First-principles data

When BaLu2O4 (Pnma) is calculated with r2SCAN meta-GGA (remark: with a line 96% as strong at 276 cm⁻¹), the wavenumber of the most intense Raman band in the 120–400 cm⁻¹ region is 293 cm-1.

We ran r2SCAN meta-GGA on Ti<sub>3</sub>SnO<sub>8</sub> (P2) (remark: with a line 72% as strong at 329 cm⁻¹) and found that its wavenumber of the most intense Raman band in the 120–400 cm⁻¹ region is 317 cm-1.

When HfSnO<sub>4</sub> (P2/c) is calculated with r2SCAN meta-GGA (remark: with a line 94% as strong at 242 cm⁻¹), the wavenumber of the most intense Raman band in the 120–400 cm⁻¹ region is 286 cm-1.

We ran r2SCAN+rVV10 on RbSnH (P21/m) (remark: with a line 79% as strong at 142 cm⁻¹) and found that its wavenumber of the most intense Raman band in the 120–400 cm⁻¹ region is 149 cm-1.

When monoclinic Ag<sub>2</sub>CO<sub>3</sub> is calculated with r2SCAN+rVV10 (remark: with a line 77% as strong at 132 cm⁻¹), the wavenumber of the most intense Raman band in the 120–400 cm⁻¹ region is 124 cm-1.

When Ca<sub>2</sub>Hf<sub>7</sub>O<sub>16</sub> (R-3) (window: 120 400) is calculated with r2SCAN meta-GGA (remark: with a line 94% as strong at 297 cm⁻¹), the wavenumber of the most intense Raman band in the 120–400 cm⁻¹ region is 283 cm-1.

When Cd<sub>2</sub>P<sub>2</sub>O<sub>7</sub> (P-1) is calculated with r2SCAN+rVV10 (remark: with a line 67% as strong at 386 cm⁻¹), the wavenumber of the most intense Raman band in the 120–400 cm⁻¹ region is 153 cm-1.

When Ba<sub>3</sub>Lu<sub>2</sub>O<sub>6</sub> (I4/mmm) (window: 120 400) is calculated with GGA-PBEsol, the wavenumber of the most intense Raman band in the 120–400 cm⁻¹ region is 361 cm-1, the Raman scattering efficiency of the strongest peak in the 120–400 cm⁻¹ range is 138.5 10⁻⁹ per cm and steradian, the total Raman dS/dΩ (non-LO modes, 120–400 cm⁻¹) is 202.9 10⁻⁹ per cm and steradian, the integrated intensity of the strongest Raman peak between 120 and 400 cm⁻¹ relative to the whole spectrum is 26 % and the maximum zone-center phonon frequency without the nonanalytic correction is 578 cm-1.